At the DFT-PBE level, GeNdPt in I4_1md (remark: 4f moments left out) shows a net magnetization of 0.00 μB/atom.
According to r²SCAN+rVV10, CuN2O6 in P-1 has a net magnetization of 0.00 μB/atom.
According to DFT (r2SCAN), Na4Rb2Te3 in I4/mmm has a net magnetization of 0.00 μB/atom.
According to r²SCAN+rVV10, SnBrF3 in P4/mbm has a net magnetization of 0.00 μB/atom.